formula & symmetry & functional & result \\
\hline
Cd2GeSiSb4 & I-4 & DFT-PBEsol & Voigt–Reuss–Hill shear modulus 22.78 GPa; Hill-averaged Young's modulus 59.17 GPa; elastic stiffness c11 70.86 GPa; elastic stiffness c12 38.36 GPa; elastic stiffness c13 39.26 GPa; elastic stiffness c33 65.51 GPa \\
TiRuAl & Cmcm & DFT-PBEsol & near-Fermi-level density of states (DOS, window half-width ≈ 0.2 eV) 0.634 states/eV per atom; Voigt–Reuss–Hill shear modulus 74.08 GPa; Hill-averaged Young's modulus 194.5 GPa; direction-averaged Drude plasma frequency 4.360 eV; ρ × λ (directional average) 11.81 10⁻¹⁶ Ω m²; isotropic Poisson ratio (VRH) 0.313 \\